Crystal & Symmetry & Method & Result \\
\hline
C$_{18}$H$_{26}$MgN$_8$O$_{10}$S$_2$ & P$\bar{1}$ & r²SCAN+rVV10 & C 2p orbital occupancy per atom 2.7; carbon 2p band centre (filled states only, valence band top at zero) -4.70 eV; O 2p orbital occupancy per atom 5.0; oxygen 2p band centre (filled states only, valence band top at zero) -3.43 eV; N 2p orbital occupancy per atom 3.1; nitrogen 2p band centre (filled states only, valence band top at zero) -4.72 eV \\
Rh$_2$GeAs & P2$_1$/m & DFT (r2SCAN) & As 4s orbital occupancy per atom 1.6; arsenic 4s band centre (filled states only, Fermi level at zero) -12.10 eV; As 4p orbital occupancy per atom 3.3; arsenic 4p band centre (filled states only, Fermi level at zero) -4.72 eV \\
Mg$_5$Pt & P$\bar{6}$2m & DFT (r2SCAN) & Pt 5d orbital occupancy per atom 9.5; platinum 5d band centre (filled states only, Fermi level at zero) -3.16 eV \\
Zr$_2$V$_2$C$_3$ & C2/m & DFT (r2SCAN) & Zr 4d orbital occupancy per atom 2.9; V 3d orbital occupancy per atom 3.8; vanadium 3d band centre (filled states only, Fermi level at zero) -2.74 eV; C 2p orbital occupancy per atom 3.3; carbon 2p band centre (filled states only, Fermi level at zero) -3.83 eV \\
Ba6Rh2IBr3 & C2/m & r²SCAN+rVV10 & Br 4p orbital occupancy per atom 5.8; bromine 4p band centre (filled states only, Fermi level at zero) -5.66 eV \\
MgRuSi & Fmmm & DFT (r2SCAN) & Ru 4d orbital occupancy per atom 7.8; ruthenium 4d band centre (filled states only, Fermi level at zero) -2.95 eV; Si 3p orbital occupancy per atom 2.9; silicon 3p band centre (filled states only, Fermi level at zero) -4.46 eV \\
ScZrAu$_2$ & P4/mmm & DFT (r2SCAN) & Sc 3d orbital occupancy per atom 1.8; scandium 3d band centre (filled states only, Fermi level at zero) -2.44 eV; Zr 4d orbital occupancy per atom 3.1; zirconium 4d band centre (filled states only, Fermi level at zero) -2.40 eV; Au 5d orbital occupancy per atom 9.6; gold 5d band centre (filled states only, Fermi level at zero) -5.28 eV \\
AgPH$_2$Se$_2$ & C2/m & r²SCAN+rVV10 & Ag 4d orbital occupancy per atom 9.9; silver 4d band centre (filled states only, valence band top at zero) -3.26 eV; P 3p orbital occupancy per atom 3.0; H 1s orbital occupancy per atom 0.9; hydrogen 1s band centre (filled states only, valence band top at zero) -6.68 eV; Se 4p orbital occupancy per atom 4.6 \\
La$_2$Zn$_3$Sn & Fmmm & DFT (r2SCAN) & Sn 5s orbital occupancy per atom 1.4; tin 5s band centre (filled states only, Fermi level at zero) -7.49 eV; Sn 5p orbital occupancy per atom 3.4; tin 5p band centre (filled states only, Fermi level at zero) -2.11 eV \\
BaMgPdGa & R3m & DFT (r2SCAN) & Ga 4p orbital occupancy per atom 3.0; gallium 4p band centre (filled states only, Fermi level at zero) -2.12 eV \\
C$_{16}$H$_9$MnO$_6$ & P$\bar{1}$ & r²SCAN+rVV10 & Mn 3d orbital occupancy per atom 5.9; manganese 3d band centre (filled states only, valence band top at zero) -1.31 eV; H 1s orbital occupancy per atom 0.6; hydrogen 1s band centre (filled states only, valence band top at zero) -6.15 eV; C 2p orbital occupancy per atom 2.6; carbon 2p band centre (filled states only, valence band top at zero) -4.91 eV \\
VW & P2$_1$/m & DFT (r2SCAN) & V 3d orbital occupancy per atom 3.9; vanadium 3d band centre (filled states only, Fermi level at zero) -1.46 eV; W 5d orbital occupancy per atom 5.1; tungsten 5d band centre (filled states only, Fermi level at zero) -2.44 eV \\
Mn$_{15}$SnO$_{24}$ & R$\bar{3}$ & r²SCAN+U & O 2p orbital occupancy per atom 5.1; oxygen 2p band centre (filled states only, Fermi level at zero) -4.62 eV \\
LaBr2F & P63/mmc & r²SCAN+rVV10 & F 2p orbital occupancy per atom 5.4; fluorine 2p band centre (filled states only, valence band top at zero) -4.48 eV \\
MgPdF$_6$ & R$\bar{3}$ & DFT (r2SCAN) & Pd 4d orbital occupancy per atom 7.5; palladium 4d band centre (filled states only, valence band top at zero) -3.37 eV; F 2p orbital occupancy per atom 5.6; fluorine 2p band centre (filled states only, valence band top at zero) -2.70 eV \\
ordered V$_3$W$_{0.5}$Mo$_{1.5}$ & P2$_1$/m & DFT (r2SCAN) & V 3d orbital occupancy per atom 3.9; vanadium 3d band centre (filled states only, Fermi level at zero) -1.56 eV; W 5d orbital occupancy per atom 5.1; tungsten 5d band centre (filled states only, Fermi level at zero) -2.21 eV; Mo 4d orbital occupancy per atom 5.4; molybdenum 4d band centre (filled states only, Fermi level at zero) -2.15 eV \\